First-principles data

At the VASP (PBE) level, gold deposited at 0.2 monolayers per second on the (100) surface of palladium held at 310 K and −2% strain shows a descent barrier of 0.488 eV, a log10 of the islands per cm² of 12.80, a seed left bare at 1 ML of 7.46 % and an atoms swapped into the seed of 0.0 %. At the GGA-PBE level, copper deposited at 10 monolayers per second on the (100) surface of palladium held at 485 K and −2% strain shows a descent barrier of 0.487 eV. At the GGA-PBE level, the Ag overlayer formed on Pd(100) at T = 250 K and F = 0.2 ML s⁻¹ shows a descent barrier of 0.468 eV. At the GGA-PBE level, Al/Al(100) (T = 150 K, F = 0.1 ML/s) shows a descent barrier of 0.416 eV.